Simulation summary

We ran derived from the RPA on formation and cohesion (on r2SCAN's orbitals) on AuCu3-type YTl3 [Pm-3m] and found that its compound formation energy per thallium atom in the random phase approximation is -0.36 eV.